RhRb4SCl12 (No. 123) by r2SCAN+rVV10 → distance between the nearest rhodium and chlorine atoms 2.32 angstrom, distance between the nearest sulfur and chlorine atoms 2.32 angstrom, distance between the nearest rubidium and chlorine atoms 3.43 angstrom